First-principles data

| Formula | Case | Theory | Remark | Shift in C 1s binding energy from that of C bonded to 3 H and Al in gaseous trimethylaluminum (TMA) [eV] | Initial-state contribution to the C 1s core-level shift relative to C bonded to 3 H and Al in gas-phase AlMe3 [eV] | Final-state (screening) contribution to the C 1s core-level shift relative to C bonded to 3 H and Al in gaseous AlMe3 [eV] |
|---|---|---|---|---|---|---|
| clean monoclinic HfO2(001) slab | C atom (bonded to 3 H and Al; C-Al 1.95 Å) of intact adsorbed AlMe3, surface coverage 0.95 nm⁻² | r²SCAN ΔSCF on r²SCAN+rVV10 geometries | not checked against measurements; the surface is metastable, as it has a lower form; at best metastable, as a reacted form is lower | -1.00 | -0.07 | -0.93 |